| Formula | Space group | Case | Functional | Remark | Result | expt. |
|---|---|---|---|---|---|---|
| Ta2SnO6 | C2/c | +1% uniaxial strain along [010] | PBEsol | - | calculated smallest direct gap 2.199 eV | - |
| Al4SiC4 | P63mc | -3% biaxial strain in the (0001) plane | r2SCAN-L | - | mean electron effective mass 0.35 m_e | - |
| AgZnGaS3 | Cm | +2% biaxial strain in the (001) plane, other dimensions held | r2SCAN | - | energy relative to the unstrained cell 7.404 meV/atom; mean in-plane stress, positive in tension 2.861 GPa | - |
| LaNiRhSn2 | P4/nmm | -4.5% biaxial strain in the (001) plane, other dimensions held | PET-OMat-S (machine-learned potential) | - | energy relative to the unstrained cell 64.13 meV/atom; mean in-plane stress, positive in tension -12.03 GPa | - |
| HgMg4S5 | I-4 | - | r2SCAN | - | volume 23 Å³/atom | - |
| zinc(II) selenide | P42/mnm | -0.75% biaxial strain in the (100) plane | DD-RSH-CAM | - | calculated band gap 3.0 eV | unstrained ZnSe (F-43m): band gap = 2.7 eV (bulk) |
| Sr2RhPtSi2 | P-4m2 | - | SevenNet-l3i5 (machine-learned potential) | doubtful: it relaxed to a cell whose proportions differ from the given one's by over 8%; without LO-TO splitting | highest zone-center phonon frequency 283 cm-1 | - |
| CV2 | P-3m1 | - | HSE06 | - | density of states within about 0.2 eV of the Fermi level 0.324 states/eV per atom; mean Fermi velocity 2.788 10⁵ m/s; shear modulus (Hill average) 80.05 GPa; Young's modulus (Hill average) 218.1 GPa; elastic constant C11 462.6 GPa; elastic constant C12 215.5 GPa | - |
| tetragonal SZO | - | - | HSE06 | - | calculated band gap 5.2 eV | - |
| CaAlF6 | Fm-3m | - | PET-MAD-S 1.6 (machine-learned potential) | without LO-TO splitting | highest zone-center phonon frequency 604 cm-1 | - |
| Al5N3PAs | R3m | at 15 GPa | HSE06 | - | density of states within about 0.2 eV of the Fermi level 0.105 states/eV per atom | - |
| La2S2Te | I4/mmm | - | WC | doubtful: it includes the strain energy of another functional's geometry | formation energy -1.9 eV/atom | - |